Calculations on Sb at the Sn position in MgTl<sub>2</sub>SnS<sub>4</sub> (space group I-42m, tetragonal) (site fraction 1/4) with PBEsol (remark: doubtful: the moment doesn't fit the electron count, so bands are partly filled on this k-mesh) yield a calculated gap between filled and empty levels of 0.000 eV.

Calculations on N at the O position (site 1 of 4) in copper diarsenate (space group C2/c, monoclinic) (site fraction 1/28) with HSE06 (remark: not the ground state) yield a calculated gap between filled and empty levels of 2.231 eV, a net spin moment of the cell of 9 μB and a largest spin moment on one atom of 0.803 μB.

With optB88-vdW, we obtain for a neutral S-on-Te antisite in ordered Hf<sub>0.5</sub>Zr<sub>0.5</sub>S<sub>1.5</sub>Te<sub>0.5</sub> (space group P2/m, monoclinic) (cell size N<sub>atoms</sub> = 24) a calculated gap between filled and empty levels of 0.000 eV.

With DD-RSH-CAM, we obtain for a neutral As-on-Cl antisite in Ca<sub>3</sub>AsClBr<sub>2</sub> (space group P4/mmm, tetragonal) (cell size N<sub>atoms</sub> = 28) a calculated gap between filled and empty levels of 0.000 eV, a net spin moment of the cell of 2 μB and a largest spin moment on one atom of 1.001 μB.

Calculations on La at the Ca position (site 2 of 2) in Ca<sub>3</sub>As<sub>2</sub>P (space group P-62m, hexagonal) (site fraction 1/18) with r²SCAN yield a calculated gap between filled and empty levels of 0.000 eV.

Calculations on Au substituting for Ag in AgGaTe2 (space group I-42d) (1 in 8) with LDA yield a calculated gap between filled and empty levels of 0.032 eV.

Calculations on a neutral Sn vacancy (site 3 of 3) in ordered Sn<sub>0.5</sub>Ge<sub>0.5</sub> (space group P2<sub>1</sub>, monoclinic) (cell size N<sub>atoms</sub> = 24) with LDA yield a calculated gap between filled and empty levels of 0.000 eV.

With HSE06, we obtain for N substituting for Ge (site 1 of 3) in Sn5Ge3Si4 (space group P3m1) (1 in 9) a calculated gap between filled and empty levels of 0.000 eV.

Calculations on TiSn<sub>3</sub>SSe<sub>7</sub> (space group Pm, monoclinic) with HSEsol yield a calculated gap between filled and empty levels of 0.046 eV.

With CAM-B3LYP, we obtain for Pb at the Ag position in Sr<sub>2</sub>AgO<sub>2</sub>Br (space group R-3m, rhombohedral) (site fraction 1/4) a calculated gap between filled and empty levels of 3.337 eV, a net spin moment of the cell of 1 μB and a largest spin moment on one atom of 0.249 μB.

With HSE06+SOC, we obtain for Er substituting for Mg in MgCN2 (space group R-3m) (1 in 16) a calculated gap between filled and empty levels of 0.739 eV.

With HSE06, we obtain for Bi at the Te position (site 1 of 5) in ordered GeS<sub>0.125</sub>Se<sub>0.25</sub>Te<sub>0.625</sub> (space group P1, triclinic) (site fraction 1/10) a calculated gap between filled and empty levels of 0.000 eV.